formula & system & method & remark & result \\
\hline
interstitial oxygen near the interfaces of a HfO2/SiO2 bilayer dielectric on Si(110) & 1.1 Å into the amorphous SiO2 from interface 1, the upper (110) face of Si against SiO2, bonded to 2 Si at charge 0, bonded to 2 Si at charge -2, Fermi level at the VBM of Si, against O2 molecules & HISS & one site in one model; its rebonding leaves an atom further out short of a bond; not checked against measurements & defect formation energy in charge state -1 0.83 eV; defect formation energy in charge state -2 1.70 eV \\
one F atom replacing one O atom in amorphous Ga-Zn oxide (Ga:Zn atomic ratio 1:1) & at an O site originally bonded to Ga at 1.86 Å, Ga at 1.87 Å, Zn at 1.93 Å, Fermi level at the conduction band minimum, against ½F2 and ½O2 & r2SCAN meta-GGA & a learned potential made the glass; not checked against measurements; one site in one model; includes a lasting rearrangement of the glass & formation energy in charge state -1 -0.10 eV \\
hydrogen interstitial close to the amorphous HfO2/amorphous In2O3 interface & 3.4 Å into the amorphous HfO2 from interface 1, bonded to 1 O at charge +1, bonded to 2 Hf at charge -1, Fermi level at the VBM of amorphous In2O3, against H2 molecules & HSE06 hybrid DFT & one site in one model; not converged with the cell's size; its depth differs with its charge; not checked against measurements & defect formation energy in charge state -1 3.12 eV \\
V_O near the nitrided SiO2/polar-face 4H-SiC interface & 5.4 Å into the amorphous SiO2 from interface 2, the C face, (000-1), of 4H-SiC against nitrided SiO2, at a site bonded to 2 Si, Fermi level at the VBM of 4H-SiC, against O2 molecules & r2SCAN meta-GGA & one site in one model; its rebonding leaves an atom further out short of a bond; not converged with the cell's size; not checked against measurements & defect formation energy in charge state +2 4.84 eV \\
Ir(CO)3 adsorbed on the Ir(100) surface & - & RPBE//rev-vdW-DF2 & the same calculation in rev-vdW-DF2 missed its lab check & energy of formation from Ir(s), CH4(g), H2O(g) and H2(g) 3.85 eV \\
CHCNH on η2-CuAl(001), Al/Cu termination, axes chosen so that b < c < a & - & RPBE//rev-vdW-DF2 & the same calculation in rev-vdW-DF2 missed its lab check & E_f [CH4(g)/NH3(g)/H2(g) reference] 3.56 eV \\
interstitial F in non-crystalline In-Zn oxide of metal ratio In:Zn = 1:2 & at a site where it rests at charge -1 as a fluoride ion, with F bonded to Zn at 1.90 Å, In at 2.44 Å, Fermi level at the conduction band minimum, against ½F2 & HISS & a learned potential made the glass; not checked against measurements; one site in one model; includes a lasting rearrangement of the glass & formation energy in charge state -1 -3.89 eV \\
adsorbed SiH3SiHSiH3 on tetragonal WSi2(112) (Si termination, 18.5 W/nm² preadsorbed) & 1.24 nm² cell & rev-vdW-DF2 & this method missed its lab check on clean surfaces; an adsorbate has partly split; an adsorbed state may be short-lived; the layer is metastable & formation energy relative to SiH4(g) and H2(g) -5.49 eV; change in adsorption energy relative to the clean surface (positive = weaker binding) -4.36 eV \\